We ran r2SCAN+rVV10 on the (0 0 1) surface plane of Sc3Te2S2 (space group C2/m) and found that its surface energy is 0.48 J/m².
When stannite silver zinc tin sulfide is calculated with r2SCAN, the formation energy is -0.48 eV/atom.
We ran r2SCAN on the (001) surface of Al2GeO5 (space group I41/amd) and found that its ionization potential is 7.41 eV.
We ran rev-vdW-DF2 on GeS2 (germanium disulfide) (space group I-42d) and found that its magnetic moment per atom is 0.00 Bohr magnetons per atom.